Simulation summary

clean monoclinic ZrO2(-111) surface, Mg atom (bonded to 3 C, and to 3 O of the surface) of intact adsorbed MgCp2, coverage 0.75 × 10¹⁴ cm⁻²
functional: r2SCAN+rVV10
remark: partly dissociated, with a bond stretched by over 18%
shortest Mg-C bond distance: 2.35 angstrom
d_max(Mg–C): 2.43 angstrom
d_min(Mg_ads–O_surf): 1.92 angstrom
longest Mg–O bond length to the surface: 2.13 angstrom
Δz above the uppermost heavy atom of the adsorbate-free surface: 0.8 angstrom